Calculated properties

Task: estimate the HSE06 on r2SCAN geometries result for an In atom (bonded to 6 O; 3.53 Å from the defect) at an O vacancy holding one H (charge +1; as H on metal; the missing O was bonded to 1 In, 1 Ga and 2 Zn; nearest metals Ga at 1.9 Å, Zn at 2.4 Å, Zn at 2.5 Å, In at 2.8 Å and Ga at 3.3 Å) in amorphous InGaZnO4 generated with a cooling rate of 270 K/ps (remark: such values missed their lab check, which had only other elements; a learned potential made the glass).
Answer: quadrupole coupling C_Q of ¹¹⁵In 191 MHz

Task: estimate the r2SCAN meta-GGA result for an In atom (bonded to 5 O; 3.58 Å from the defect) at interstitial H (charge +1; as a hydroxyl; nearest metals Zn at 2.4 Å, Zn at 2.5 Å, Zn at 2.6 Å, In at 2.8 Å and In at 3.6 Å) in amorphous multicomponent oxide with In, Ga and Zn cations in a mole ratio of 4:2:3 (remark: such values missed their lab check, which had only other elements; a learned potential made the glass; includes a lasting rearrangement of the glass; the sign means little, as η is near 1).
Answer: quadrupole coupling C_Q of ¹¹⁵In 140 MHz and field-gradient asymmetry η 0.90